First-principles data

Within HISS, a Ga vacancy with added H near the interface of amorphous Al2O3 on amorphous InGaZnO4 (2.2 angstroms inside the InGaZnO4 (amorphous) from interface 1) (remark: one site in one model; shallow levels aren't counted; the passivant doesn't stay bonded at the defect; includes a wider rearrangement of the stack; its depth differs with its charge) is found to have a stable defect charge at E_F − E_V = 0, with E_V that of a-InGaZnO4 of 4 e and a stable charge state at the CBM of amorphous InGaZnO4 of -2 e. Within TASK, an O vacancy near the interface of amorphous SiO2 on amorphous InGaZnO4 (model 2) (4.4 Å into the amorphous SiO2 from interface 1, at a site bonded to 2 Si) (remark: one site in one model; shallow levels aren't counted; a nearby site is lower; a lower state of another sort isn't counted) is found to have a stable defect charge at E_F − E_V = 0, with E_V that of a-InGaZnO4 of 2 e and a stable charge state at the CBM of amorphous InGaZnO4 of 0.00 e.